First-principles data

crystal	space group	system	functional	remark	direct multiphonon-emission cross section for valence-band hole capture at room temperature, q = -3 [cm²]
InGaZnO4 (IGZO)	P2/m, No. 10	Mg–vacancy defect pair (Mg(Zn)–V(In)), ordered-cation cell, In site, coordination number 6 (O), d_avg = 2.19 Å, M = 1 μB (q = -2), M = 0 μB (q = -3)	DD-r²SCAN + one-dimensional multiphonon theory with HSE06 coupling	the same atoms are lower as another defect; the pair isn't bound at some charges; from an extrapolated curve; other routes probably dominate; such values missed their lab check badly, and real capture can be far faster	1.1e-16